compound & space group & theory & remark & formation enthalpy [eV atom⁻¹] \\
\hline
rubidium silver fluoride Rb$_{3}$AgF$_{4}$ & Immm & vdW-DF3-opt2 & - & -2.36 \\
ordered Zn$_{0.5}$Hg$_{0.5}$Se & Cm & DFT-LDA & - & -0.42 \\
La$_{2}$Mn$_{2}$O$_{3}$S$_{2}$ & I4/mmm & HSE & not the ground state & -2.49 \\
tantalum tungsten nitride TaWN$_{2}$ & Cmc2$_{1}$ & DFT-LDA & - & -1.06 \\
hafnium germanide Hf$_{3}$Ge & Pm-3m & mBEEF & - & -0.32 \\
HgInGaTe4 & I-4 & r²SCAN & - & -0.39 \\
intermetallic Sc$_{3}$TiIr$_{4}$ & P4/mmm & AM05 & doubtful: it includes the strain energy of another functional's geometry & -0.91 \\
strontium gold silicide Sr$_{2}$Au$_{3}$Si & R-3m & HSE & - & -0.47 \\
ordered Sn$_{0.3}$Ge$_{0.1}$Si$_{0.6}$ & R3m & r²SCAN & - & 0.15 \\
Al$_{2}$In$_{3}$P$_{4}$Sb & R3m & SCAN+rVV10 & doubtful: it includes the strain energy of another functional's geometry & -0.35 \\
strontium lead oxide Sr$_{4}$PbO$_{5}$ & I4 & GGA-PBEsol & - & -2.47 \\
intermetallic Y$_{4}$PdZn & P4/mmm & r²SCAN & - & -0.42 \\
As$_{2}$CaP$_{2}$Pd$_{2}$ & Immm & r²SCAN & - & -0.50 \\
intermetallic Ca$_{4}$CuZn & P4/mmm & GGA-PBEsol & - & -0.08 \\
calcium magnesium carbide Ca$_{3}$MgC$_{6}$ & Pm & r²SCAN & - & -0.22 \\
Al$_{7}$As$_{3}$InN$_{5}$ & Pm & DFT-LDA & - & -0.76 \\
GeMg$_{3}$Se$_{8}$Zn$_{3}$ & C2/m & SevenNet-0 (machine-learned potential) & - & -0.69 \\
Ga$_{3}$NPSb & P3m1 & DFT-LDA & doubtful: it includes the strain energy of another functional's geometry & -0.06 \\
Ca3Mg3Ga2 & P-62m & PET-OMAD-S (machine-learned potential) & - & -0.24 \\
titanium niobium silicide TiNbSi & P4/nmm & optB88-vdW & - & -0.51 \\
intermetallic Hf$_{5}$Pt$_{3}$ & P-4m2 & PET-MAD-S 1.6 (machine-learned potential) & - & -0.73 \\
AgGaSTe & Cc & PET-MAD-S 1.6 (machine-learned potential) & - & -0.48 \\
GeIn$_{4}$O$_{8}$ & C2/m & GGA-PBEsol & - & -1.55 \\
silver gold aluminum sulfide AgAuAl$_{2}$S$_{4}$ & I-4 & TM & - & -0.64 \\
Br$_{2}$ClCr & P1 & r²SCAN+rVV10 & - & -1.40 \\
Br$_{2}$Hf$_{2}$HgI$_{2}$ & C2/m & HSE & doubtful: it relaxed to a cell whose proportions differ from the given one's by over 8% & -0.95 \\
magnesium zinc gallium oxide MgZnGa$_{4}$O$_{8}$ & F-43m & DFT-LDA & doubtful: it includes the strain energy of another functional's geometry & -2.45 \\
C$_{5}$Si$_{3}$TiW & P3m1 & LAK & - & 0.03 \\
PtS$_{3}$TeZr & P3m1 & r²SCAN-L & doubtful: it includes the strain energy of another functional's geometry & -0.87 \\
intermetallic Mn$_{2}$Fe$_{3}$ & C2/m & rev-vdW-DF2 & doubtful: it includes the strain energy of another functional's geometry & 0.08 \\
NiCuGa & Amm2 & rVV10 & - & -0.14 \\
lead mercury zinc telluride Pb$_{2}$HgZn$_{3}$Te$_{6}$ & P3m1 & r²SCAN & - & -0.38 \\